DFT results

SiO2 on the polar faces of 4H-SiC, interstitial C (charge +2; 4.2 Å into the 4H-SiC from the interface at the Si face (0001) of 4H-SiC; nearest its centre are C at 0.0 Å, C at 1.2 Å and Si at 1.9 Å) in a stack | PBEsol on HSE06 geometries (remark: atoms' shifts narrowly missed their lab check; one small model of the interface) | initial-state C 1s core-electron binding energy shift (ΔCEBE) induced by the defect on one atom lying 3.2 Å from its centre, the higher in value of 2 classes at that radius 1.15 eV | initial-state ΔBE(Si 2p) due to the defect (avg. of 2 atoms, 3.2 Å from defect center) 0.74 eV | defect-induced initial-state Si 2p core-level shift for one atom 3.4 Å from the defect center 0.74 eV